r2SCAN+rVV10 predicts that the (101) surface of In2Ga (C2/m) has an electron work function of 4.02 eV.

r²SCAN predicts that a (0 1 0)-oriented surface of Ba₂CuGeSi₂ (Fmmm, No. 69) has an electron work function of 1.83 eV.

r2SCAN+rVV10 gives the (10-14) surface of CuSb3 (R-3m) an electron work function of 4.32 eV.

r²SCAN gives a (1 0 5)-oriented surface of Ti-In-Al compound Ti₅InAl₄ (P4/mmm, No. 123) an electron work function of 4.33 eV.

r²SCAN gives a (1 1 2)-oriented surface of Fe-Co compound Fe₈Co₃ (C2/m, No. 12) an electron work function of 4.90 eV.

r²SCAN gives a (1 1 1)-oriented surface of Ho-Mg-Ni compound Ho₂Mg₃Ni₂ (Cmmm, No. 65) (nonmagnetic calculation) an electron work function of 3.64 eV.

r²SCAN gives a (3 1 0)-oriented surface of molybdenum iron boride Mo₄FeB₃ (I4/mcm, No. 140) an electron work function of 4.38 eV.

r2SCAN+rVV10 predicts that the (116) surface of ZrInAl (I41/amd) has an electron work function of 4.37 eV.

r2SCAN+rVV10 gives a (1 3 1)-oriented surface of Sc₃Sb₂Se (C2/m, No. 12) an electron work function of 3.74 eV.

r²SCAN predicts that a (0 4 1)-oriented surface of Ba-Mg-Au compound BaMg₅Au₃ (Cmcm, No. 63) has an electron work function of 3.44 eV.

r²SCAN predicts that a (213̄0)-oriented surface of lanthanum hafnium antimonide La₃HfSb₅ (P6₃/mcm, No. 193) has an electron work function of 3.41 eV.

r²SCAN predicts that a (4 1 1)-oriented surface of samarium silver arsenide SmAgAs₂ (Pnma, No. 62) has an electron work function of 4.29 eV.

r²SCAN predicts that the (130) surface of Ti4CuO2 (Cmcm) has an electron work function of 3.54 eV.

r2SCAN+rVV10 predicts that a (0 2 1)-oriented surface of calcium bismuth oxide Ca₃Bi₂O (Cmcm, No. 63) has an electron work function of 3.94 eV.

r²SCAN predicts that a (0 1 0)-oriented surface of Fe-Zn compound Fe₃Zn₁₀ (Fmm2, No. 42) has an electron work function of 4.39 eV.

r²SCAN predicts that a (0 6 1)-oriented surface of Zr-Be-Tl compound Zr₂Be₂Tl (Cmmm, No. 65) has an electron work function of 4.04 eV.

r²SCAN gives a (1 3 0)-oriented surface of thulium tantalum nitride TmTa₂N₄ (Cmcm, No. 63) an electron work function of 2.55 eV.

r²SCAN predicts that a (4 1 1)-oriented surface of Ti-Zn-Bi compound Ti₄ZnBi₂ (I4/mcm, No. 140) has an electron work function of 3.88 eV.

r²SCAN predicts that a (0001)-oriented surface of yttrium nitride Y₅N₄ (P3̄m1, No. 164) has an electron work function of 3.48 eV.

r²SCAN gives a (0001)-oriented surface of Sc-Pd-Ga compound Sc₂Pd₃Ga (P3̄m1, No. 164) an electron work function of 4.59 eV.

r²SCAN predicts that a (2 2 1)-oriented surface of Mn-Pt compound Mn₃Pt₅ (Cmmm, No. 65) has an electron work function of 4.95 eV.

r²SCAN gives the (01-15) surface of HfNb2C2 (R-3m) an electron work function of 4.08 eV.

r2SCAN+rVV10 gives a (101̄3)-oriented surface of W-Ru compound WRu₃ (P6₃/mmc, No. 194) an electron work function of 4.57 eV.

r²SCAN gives the (001) surface of Pd8In2Sb (P4/mmm) an electron work function of 4.89 eV.

r2SCAN+rVV10 gives the (10-14) surface of ThNbC2 (R-3m) an electron work function of 2.78 eV.

r²SCAN gives the (113) surface of Sc3AlSi2 (Cmcm) an electron work function of 4.10 eV.

r²SCAN gives a (213̄1)-oriented surface of Ni-Ga compound Ni₂Ga (P6₃/mmc, No. 194) (nonmagnetic calculation) an electron work function of 4.72 eV.

r2SCAN+rVV10 predicts that the (001) surface of TiTaSe (P4/nmm) has an electron work function of 4.33 eV.

r²SCAN predicts that a (1 0 1)-oriented surface of dysprosium iridium silicide DyIr₂Si₂ (P4/nmm, No. 129) has an electron work function of 3.75 eV.

r²SCAN predicts that a (1 0 1̄)-oriented surface of Fe-Ir compound Fe₃Ir₈ (C2/m, No. 12) has an electron work function of 4.57 eV.

r²SCAN gives the (310) surface of Nb2CuSi2 (P4/mbm) an electron work function of 4.31 eV.

r²SCAN predicts that a (1 2 0)-oriented surface of nickel gallium germanide Ni₄GaGe₃ (Pmc2₁, No. 26) (nonmagnetic calculation) has an electron work function of 4.68 eV.